With phonons at Γ and the response to a field (r2SCAN), we obtain for monoclinic Cu<sub>2</sub>CdSiTe<sub>2</sub>Se<sub>2</sub> (C2) (temperature: 600, bands: hse06, carriers: electrons, doping: 19) an ε<sub>static</sub> as supplied to AMSET of 12.1 and an effective polar phonon frequency in energy units of 21 meV.
With phonons at Γ and the response to a field (r2SCAN+rVV10), we obtain for orthorhombic Ca<sub>5</sub>In<sub>2</sub>Sb<sub>6</sub> (Pbam) (temperature: 600, carriers: electrons, doping: 19) an ε<sub>static</sub> as supplied to AMSET of 19.6 and an effective polar phonon frequency in energy units of 22 meV.
With phonons at Γ and the response to a field (r2SCAN+rVV10), we obtain for orthorhombic NaSb<sub>3</sub>O<sub>4</sub>Cl<sub>2</sub> (Amm2) an ε<sub>static</sub> as supplied to AMSET of 25.9 and an effective polar phonon frequency in energy units of 43 meV.
Calculations on CdBeSe2 (Pna21) with phonons at Γ and the response to a field (r2SCAN+rVV10) yield an ε<sub>static</sub> as supplied to AMSET of 9.2 and an effective polar phonon frequency in energy units of 30 meV.
Calculations on alpha-hafnium tungstate with phonons at Γ and the response to a field (r2SCAN) yield an ε<sub>static</sub> as supplied to AMSET of 10.3 and an effective polar phonon frequency in energy units of 46 meV.
Calculations on SnSb2Te4 (R-3m) with phonons at Γ and the response to a field (r2SCAN+rVV10) yield an ε<sub>static</sub> as supplied to AMSET of 284.7 and an effective polar phonon frequency in energy units of 17 meV.
Calculations on Zn4SeS3 (I-42m) (temperature: 900, bands: hse06, carriers: electrons, doping: 19) with phonons at Γ and the response to a field (r2SCAN) yield an ε<sub>static</sub> as supplied to AMSET of 8.8 and an effective polar phonon frequency in energy units of 39 meV.
Calculations on 1T-zirconium diselenide (temperature: 900, bands: hse06, carriers: electrons, doping: 19) with phonons at Γ and the response to a field (r2SCAN+rVV10) yield an ε<sub>static</sub> as supplied to AMSET of 40.2 and an effective polar phonon frequency in energy units of 30 meV.